Computed values

At the r2SCAN meta-GGA level, Sr₃MnSi₅O₁₄ in #150 shows a magnetic moment of 0.22 μB/atom.

According to GGA-PBE, a sheet of Bi2Sc2SeTe5 (remark: doubtful) has an ionization potential of 4.62 eV.